Calculated properties

cubic ordered Mg$_{0.75}$Zn$_{0.25}$Te (space group P-43m), +2% equibiaxial strain in (111), other strain components zero by PBE0@PBE => computed minimum direct band gap 3.063 eV